Calculated properties

compound	symmetry	theory	enthalpy of formation [eV atom⁻¹]
tetragonal Cu₄Mg₅Ni	No. 123	r2SCAN meta-GGA	-0.06
TaNb4Rh5	P4/mmm	r2SCAN meta-GGA	-0.46
monoclinic Ca₂ScTe₄Y	No. 10	r²SCAN+rVV10	-1.65
triclinic C₁₄H₁₀CuN₄O₆S₂	No. 2	r²SCAN+rVV10	-0.28
tetragonal bismuth zinc titanate	No. 99	r²SCAN+rVV10	-1.99
Sr5P4	Cmce	r²SCAN+rVV10	-1.30
CrNi6Ga	P4/mmm	r2SCAN meta-GGA	-0.13
Sr3Rh4Zn4	I-43m	r2SCAN meta-GGA	-0.44